1. 4H-SiC, interstitial Ta (Ta<sub>i</sub>), polytype 4H, defect charge +3, defect conc. 1E20/cm3, excl. free-carrier scattering, directional avg.: HSE06 (partly with r²SCAN force constants) + T-matrix and Boltzmann transport (remark: the same calculation in r2SCAN missed its lab check on dopants that give free carriers; the defect's scattering is probably a little low; from a small supercell, whose images affect the defect strongly) reduction in lattice thermal conductivity at 300 K 79 %, 1/κ<sub>defective</sub> − 1/κ<sub>pristine</sub> at 300 K 7.8 m K/kW
2. MgO, interstitial C (C<sub>i</sub>), charge state +4, free-carrier scattering neglected, defect concentration 1 × 10²⁰ cm⁻³: PBEsol (partly with r²SCAN force constants) + T-matrix and Boltzmann transport (remark: the same calculation in r2SCAN missed its lab check on dopants that give free carriers; the defect's scattering is probably a little low) reduction in lattice thermal conductivity at 300 K 41 %, 1/κ<sub>defective</sub> − 1/κ<sub>pristine</sub> at 300 K 13 m K/kW